First-principles data

Task: estimate the RPBE//rev-vdW-DF2 result for the reaction Ru(Me-amd)* + H* → Ru* + HMe-amd* on Ru(0001) (HMe-amd: N,N'-dimethylacetamidine, Me-amd: N,N'-dimethylacetamidinate) (remark: this method puts whole depositions too far uphill).
Answer: energy of reaction with all species adsorbed separately 0.21 eV

Q: What does r²SCAN on r²SCAN+rVV10 geometries give for an O atom (in CH3O3S; bonded to S; accepting 2 H bonds from O; one of 2 alike) of the adsorbed product of the step OH* + MeSO3H → O3SMe* + H2O on (0001)-oriented α-Al2O3 with its surface hydroxylated to 15.3 bridging OH per nm² (0.73 nm⁻² coverage) (remark: the product may have lower forms)?
A: The ground-state partial charge on O from Bader analysis is -1.35 e, the final-state partial charge on O from Bader analysis, including the charge of the core hole is -0.75 e, the gain in QTAIM electron population of the adsorbate due to the core hole (exaggerates the charge transfer) is 0.11 and the spread of the O 1s initial-state shifts across like atoms (highest minus lowest) is 0.06 eV.

Task: estimate the PBEsol + transition-state theory with r²SCAN vibrations result for Si vacancy in Ta2Si [I4/mcm] (remark: the same calculation in r2SCAN missed its lab check on diffusion in compounds; a lower path may exist).
Answer: base-10 logarithm of the point-defect diffusivity (cm²/s) at 300 °C for migration within the basal plane -59.2

Q: What does one-shot HSE06 on r²SCAN+rVV10 orbitals and geometries give for a free-standing (101) film of 8 cation layers cut from polar orthorhombic (Pca21) HfO2 (polar axis c, with 2 × (OH⁻ added on the positive face and H⁺ added on the negative face) per 36 Å² cell) (remark: this method missed its lab check; sensitive to the arrangement of H; the k-mesh can miss a band edge)?
A: The ionization energy from the bulk VBM at the positive polar surface is 6.14 eV and the bulk-referenced IP on the negative side of the polarization is 6.14 eV.

Q: What does ωB97X-D3(BJ) give for gaseous La(OH)3 (name: trihydroxolanthanum)?
A: The Hirshfeld charge on La is 1.08 e and the Hirshfeld (stockholder) charge on each hydroxo group is -0.36 e.

Task: estimate the r²SCAN result for a Ga atom (bonded to 4 O; 3.19 Å from the defect) at an O vacancy (charge 0; the missing O was bonded to 3 Ga; nearest metals Ga at 1.4 Å, Ga at 1.5 Å, Ga at 2.3 Å, Ga at 3.2 Å and Ga at 3.6 Å) in amorphous Ga2O3 (remark: not checked against measurements; a learned potential made the glass; with the core hole its sign may differ).
Answer: initial-state Ga 1s core-level shift (CLS) from the mean Ga binding energy in the defect-free film -0.09 eV and initial-state contribution to the Ga 1s binding energy shift, referenced to the same atom with no defect present 0.01 eV

Q: What does r²SCAN give for gallium-doped SiGe (F-43m) with a dopant concentration of 2.2×10²⁰ atoms/cm³ (0.926% of the germanium replaced) (ordered alloy, neutral dopants in a periodic supercell, undoped r2SCAN lattice parameters) (remark: the same calculation in HSE06 missed its lab check)?
A: The effect of spin-orbit interaction on the optical effective mass m*_opt (pure host, rigid bands, equal hole count) is 18 %.

Q: What does PBEsol ΔSCF on HSE06+D3(BJ) geometries give for an O atom (bonded to 2 Al at 1.70 to 1.73 Å with an angle of 130°; 1.9 Å into the amorphous Al2O3 from the interface) in a stack of amorphous Al2O3 film on a monolayer of MoS2 (remark: atoms' shifts narrowly missed their lab check; one small model of the interface)?
A: The O 1s BE shift (reference: mean peak position inside the amorphous Al2O3 film) is -1.13 eV, the O 1s binding energy shift without final-state screening, measured from the average line inside the amorphous Al2O3 is -0.97 eV and the final-state (relaxation) component of the O 1s chemical shift referenced to the mean peak position inside the amorphous Al2O3 is -0.16 eV.

Q: What does HSE06 give for an O vacancy in a stack of amorphous Al2O3 between Ru(0001) electrodes (7.1 Å from the electrode's outer plane at interface 1, in the amorphous Al2O3, at a site bonded to 3 Al, 10.5×10¹³ per cm²) (remark: one site in one model; the charge is unsure; run without spin)?
A: The defect charge state in electronic equilibrium with the electrode is 2 e.

Q: What does r²SCAN give for molybdenum [Im-3m, no. 229] ([111] tensile deformation with full transverse and shear relaxation)?
A: The tensile modulus at low strain is 268 GPa.

Task: estimate the B2GP-PLYP-D3(BJ)//ωB97X-D3(BJ) result for the gas-phase dissociative electron attachment e⁻ + AlMe(NH2)2 → Al(NH2)2 + CH3⁻ (remark: not checked against measurements).
Answer: thermochemical reaction threshold ΔE(0 K) 3.61 eV

Q: What does RPBE + transition-state theory with a kT/h prefactor give for a regular Si-O bond near the interface of amorphous SiO2 on amorphous InGaZnO4 (model 2) (2.1 Å into the amorphous SiO2 from interface 1, total charge 0, reaction: Si-O + HCl → Si-Cl + H-O) (remark: one path at one site in one model; may include a change elsewhere in the stack; not checked against measurements)?
A: The common logarithm of the forward rate coefficient in s⁻¹, with zero-point correction, at 125 °C is -3.9, the common logarithm of the forward rate coefficient in s⁻¹, with zero-point correction, at 400 °C is 3.2, the decadic logarithm of the ZPVE-corrected rate constant of the reverse reaction in s⁻¹ at 125 °C is 7.9 and the decadic logarithm of the ZPVE-corrected rate constant of the reverse reaction in s⁻¹ at 400 °C is 10.2.